LaRh2GaSn [P4/nmm, no. 129]
functional: r2SCAN
calculated band-gap energy: 0.00 eV

BaAg2Ga3 [Cmcm]
functional: r2SCAN
reflectance at 450 nm: 60 %
reflectance at 550 nm: 62 %
reflectance at 633 nm: 61 %
reflectance at 650 nm: 61 %

LaRhZn [P-62m]
functional: r2SCAN
bare conduction-electron plasma energy Ep: 3.53 eV
lowest principal unscreened plasma frequency: 3.42 eV
lowest plasmon energy: 11.39 eV
plasmonic quality factor −ε1/ε2 at 633 nm: 0.01
absorptance averaged over the solar spectrum in the opaque limit: 39 %
visible light transmission (VLT) through a 10 nm film: 21 %

Mg3NiO4 [Cmmm, no. 65]
functional: r2SCAN+U
zz component of the Ni electric-field-gradient tensor in its principal axis system: 0.077 ×10²¹ V/m²
asymmetry parameter of the electric field gradient at Ni: 0.65
magnitude of the Ni quadrupole coupling constant: 0.301 MHz
highest zero-field quadrupole resonance frequency of the Ni nuclei: 0.161 MHz